DFT results

SiO2(0001) (α-quartz, 9.7 geminal SiOH/nm²), etch step (*O)2SiCl2 + HCl(g) → (*O)SiCl3 + *OH (HCl breaking the Si-O back bond), lateral cell size: 1.44 nm²; r2SCAN+rVV10 (remark: charges from the smooth valence density); combined Bader charge of the atoms originally in the gas phase, with the products still adsorbed: -0.04 e
clean In0.5Ga0.5As(110) surface, etch step COF2(g) → COF (on 1 As) + F (on 1 In) (COF2 breaking its C-F bond), lateral cell size: 1.46 nm²; r2SCAN+rVV10 (remark: the alloy is an ordered stand-in; charges from the smooth valence density); combined Bader charge of the atoms originally in the gas phase, with the products still adsorbed: -1.11 e
bare monoclinic ZrO2(-111), etch step SF4(g) → F (on 1 Zr) + SF3 (on 1 O and 2 Zr) (SF4 breaking its S-F bond), 1.33 nm² cell; r2SCAN+rVV10 (remark: charges from the smooth valence density); combined Bader charge of the atoms originally in the gas phase, with the products still adsorbed: -0.23 e
β-Si3N4(10-10) with 4.5 NH2 and 4.5 NH per nm², etch step (*N)2Si(OH)2 + H2O(g) → (*N)Si(OH)3 + *NH (H2O breaking the Si-N back bond, with a neighbouring group of the surface as the proton's relay; once the site has reacted with 1 H2O), 1.32 nm² cell; r2SCAN+rVV10 (remark: charges from the smooth valence density); combined Bader charge of the atoms originally in the gas phase, with the products still adsorbed: -0.40 e
adsorbate-free rutile GeO2(110), etch step Cl2(g) → Cl (on 1 Ge) + Cl (on 1 O) (Cl2 breaking its Cl-Cl bond), lateral cell size: 1.07 nm²; r2SCAN+rVV10 (remark: sensitive to the slab's thickness; charges from the smooth valence density); Σq_Bader (gas-derived atoms, TS): -0.20 e; combined Bader charge of the atoms originally in the gas phase, with the products still adsorbed: -0.25 e